At the r2SCAN level, SrCuZnF7 (P21/c) shows a cell volume per atom of 12.9 A^3/atom.